DFT results

We ran r²SCAN on intermetallic Ir4GaAl3 (P4/mmm) and found that its per-atom electron population of the occupied Al(3p) states is 2.1 and its occupied Al 3p band centre relative to E_F is -5.82 eV.
When intermetallic Ti3Ni4 (R-3) is calculated with r²SCAN, the modulus of rigidity is 40.2 GPa, the Young's modulus is 112 GPa, the lateral contraction ratio ν is 0.40, the ρ is 6.99 g/cc, the bulk modulus −V(∂P/∂V) is 181 GPa and the elastic anisotropy index Aᵁ is 1.4.
We ran r2SCAN+rVV10 on Hg2Tl2Se2S (P-1) and found that its occupied Se 4p band center relative to the valence band maximum is -2.13 eV, its per-atom electron population of the occupied S(3p) states is 4.8 and its occupied S 3p band center relative to the valence band maximum is -2.37 eV.
We ran r2SCAN+rVV10 on SnGa4Sb2Se (I-42m) and found that its shortest Ga–Se bond length is 2.57 angstrom, its shortest Ga–Sn bond length is 2.61 angstrom and its shortest Ga–Sb bond length is 2.63 angstrom.
We ran r2SCAN+U+rVV10 on lead cadmium manganese chloride (PbCdMnCl6) (P-31c) and found that its n-type DOS effective mass is 3.1 m0, its conduction band effective density of states N_c at 300 K is 1.4e+20 cm^-3, its separation between the lowest conduction band and the next one of the same spin is 0.10 eV, its hole mass is 2.4 m0, its density-of-states mass m_d* for holes is 3.1 m0 and its valence band effective density of states N_v at 300 K is 1.4e+20 cm^-3.
We ran r²SCAN on cesium rubidium gold oxide (Cs2Rb4Au2O) (I4/mmm) and found that its reflectance at 450 nm is 8 %, its reflectance at 550 nm is 5 %, its reflectance at 633 nm is 1 % and its reflectance at 650 nm is 3 %.
When barium aluminum silicide (Ba3AlSi2) (P21/c) is calculated with r²SCAN, the energy above hull (E_hull) is 87 meV per atom, the cohesion energy is 3.56 eV/atom and the ρ is 3.83 g/cc.
We ran r²SCAN on intermetallic CrNi4Zn3 (P4/mmm) and found that its mean atoms-in-molecules (AIM) basin volume for Cr is 10.7 Å3, its mean atoms-in-molecules (AIM) basin volume for Ni is 12.2 Å3 and its mean atoms-in-molecules (AIM) basin volume for Zn is 11.1 Å3.
We ran r²SCAN on intermetallic Y3Ag4Ga4 (Immm) and found that its interband contribution to ε_2 at 0.5 eV is 69, its interband contribution to ε_2 at 0.75 eV is 47, its interband contribution to ε_2 at 1 eV is 32, its interband contribution to ε_2 at 1.25 eV is 24, its interband contribution to ε_2 at 1.5 eV is 17 and its interband contribution to ε_2 at 2 eV is 11.
We ran r²SCAN on intermetallic Sr2Pt2Sn (C2/c) and found that its avg. Bader charge (Sr) is 1.36 e, its avg. Bader charge (Pt) is -1.30 e and its avg. Bader charge (Sn) is -0.12 e.
We ran r²SCAN on intermetallic SrAgAl (Pnma) and found that its Al-site V_zz is -1.49 ×10²¹ V/m², its EFG asymmetry (Al) is 0.03, its unsigned quadrupole coupling constant (QCC) of Al is 5.29 MHz and its highest nuclear quadrupole resonance frequency of aluminum is 1.59 MHz.
We ran r²SCAN on intermetallic NbRuRhPd (Pmmm) and found that its spectral extent of optical hyperbolicity is 0.00 eV and its mean imaginary part of the interband dielectric function from 800 to 2500 nm is 43.